Calculated properties

| crystal | system | method | remark | result |
|---|---|---|---|---|
| SiMe3(NMe2) adsorbed on bare 4H-SiC(11-20) | coverage 0.93 per nm², intact | ωB97M-V//r²SCAN+rVV10 | the same calculation in r2SCAN+rVV10 missed its lab check; at best metastable, as a reacted form is lower in r2SCAN+rVV10 | Ead (negative values indicate attraction to the surface) -2.00 eV |
| NiCl₂ adsorbed on the N(CH₃)₂-precovered Si-terminated NiSi₂(111) surface (3.5 N(CH₃)₂/nm²) | 1.15 nm² cell | optB88-vdW//rev-vdW-DF2 | the same calculation in rev-vdW-DF2 missed its lab check on clean surfaces; it may split as it lands | adsorption energy, with more negative values meaning stronger binding -2.86 eV; change in adsorption energy relative to the clean surface (positive = weaker binding) 0.32 eV |
| GeH4 adsorbed on bare InP(110) | coverage 0.68 per nm², intact | HSE06-D3//r²SCAN+rVV10 | the same calculation in r2SCAN+rVV10 missed its lab check | Ead (negative values indicate attraction to the surface) -0.47 eV |
| H₂ adsorbed on the I-precovered (3.3 nm⁻²), Al/Co-terminated CoAl(110) surface | 0.91 nm² cell | optB88-vdW//rev-vdW-DF2 | the same calculation in rev-vdW-DF2 missed its lab check on clean surfaces; an adsorbed state may be short-lived; only a state on top of the layer, and a chemisorbed one may have been missed; it may split as it lands | adsorption energy, with more negative values meaning stronger binding -0.08 eV |